{"compound": "SrLaCuGa", "space_group": "F4̄3m, No. 216", "method": "PBEsol", "resistivity ρ at 300 K [μΩ cm]": 43.9}
{"compound": "HfNbN2", "space_group": "Pmma", "method": "PBEsol", "resistivity ρ at 300 K [μΩ cm]": 26.4}
{"compound": "InY4Zn2Al", "space_group": "R-3m", "method": "PBEsol", "resistivity ρ at 300 K [μΩ cm]": 54.9}
{"compound": "Ca₃GaN", "space_group": "Pm3̄m, No. 221", "method": "r²SCAN", "remark": "doubtful: two programs disagree under PBEsol", "resistivity ρ at 300 K [μΩ cm]": 36.8}
{"compound": "ScAgZnAl", "space_group": "F4̄3m, No. 216", "system": "using the ScCuZnAl cell parameters", "method": "r²SCAN", "resistivity ρ at 300 K [μΩ cm]": 9.6}
{"compound": "BaSrPdGa", "space_group": "R3m, No. 160", "method": "PBEsol", "resistivity ρ at 300 K [μΩ cm]": 59.7}
{"compound": "MgHfSb", "space_group": "P4/nmm, No. 129", "method": "PBEsol", "resistivity ρ at 300 K [μΩ cm]": 12.8}
{"compound": "Pd₇Sn", "space_group": "Fm3̄m, No. 225", "method": "PBEsol", "resistivity ρ at 300 K [μΩ cm]": 20.9}
{"compound": "LiCu₆Ge", "space_group": "P6̄m2, No. 187", "system": "using the PdCu₆Ge cell parameters", "method": "r²SCAN", "resistivity ρ at 300 K [μΩ cm]": 10.8}
{"compound": "Sr₂TiAlO₆", "space_group": "Fm3̄m, No. 225", "system": "using the Sr₂ZrAlO₆ cell parameters", "method": "PBEsol", "resistivity ρ at 300 K [μΩ cm]": 47.7}
{"compound": "TaV₄Mo₃", "space_group": "P4/mmm, No. 123", "method": "PBEsol", "resistivity ρ at 300 K [μΩ cm]": 11.2}
{"compound": "Y₂RhPd", "space_group": "Fm3̄m, No. 225", "method": "r²SCAN", "resistivity ρ at 300 K [μΩ cm]": 8.2}
{"compound": "Mg₂Pt₄Zn₂B", "space_group": "I4/mmm, No. 139", "method": "r²SCAN", "resistivity ρ at 300 K [μΩ cm]": 19.1}
{"compound": "Zr₆CuP₂", "space_group": "P6̄2m, No. 189", "method": "r²SCAN", "resistivity ρ at 300 K [μΩ cm]": 74.7}
{"compound": "BaPtZn", "space_group": "P6̄m2, No. 187", "method": "PBEsol", "resistivity ρ at 300 K [μΩ cm]": 19.1}
{"compound": "Ti2NiGa", "space_group": "P4/mmm", "method": "r²SCAN", "resistivity ρ at 300 K [μΩ cm]": 32.6}